Calculations on interstitial O near the interface of SiO2 on the polar faces of 4H-SiC (2.0 Å into the amorphous SiO2 from interface 2, the C face, (000-1), of 4H-SiC against SiO2, bonded to 1 O + 1 Si at charge 0, bonded to 2 Si at charge -2) with TASK (remark: one site in one model; its rebonding leaves an atom further out short of a bond; not converged with the cell's size; its depth differs with its charge; the same calculation in HSE06 missed its lab check) yield an effective correlation energy U_eff at charge state -1 of 1.58 eV.